DFT results

formula, space group, case, method, result
W4N3, I4/mmm, -, PW91, calculated E_g 0.00 eV
C2NbSi, "P-4m2, tetragonal", -, RPBE, lowest zone-center optical phonon frequency (negative if imaginary) 196.4 cm-1
Br6NbTi, "Fm-3m, cubic", at 1 GPa, rVV10, total magnetic moment per atom 0.03 μ_B/atom
AsGa3NP, "P3m1, trigonal", on the lattice of Al3NPAs, GGA-PBEsol, mean NN distance 2.159 angstrom; average Ga-site bond length (first coordination sphere) 2.227 angstrom
Mg3ZnS4, Pm-3m, at 6 GPa, r²SCAN+D4, calculated minimum direct band gap 0.976 eV
CMo4N5Ta2, "P3m1, trigonal", +1% biaxial strain in the (0001) plane, r²SCAN, density of states N(E) averaged over approximately E_F ± 0.4 eV 0.387 states/eV per atom
Al3Ni3YZr2, "Ima2, orthorhombic", -, DFT-LDA, calculated E_g 0.00 eV
HfZr2TiN4, Pmm2, +3% biaxial strain in the (001) plane, MACE-MPA-0 (machine-learned potential), strain-induced change in total energy 28.59 meV per atom; average in-plane stress (tensile positive) 12.82 GPa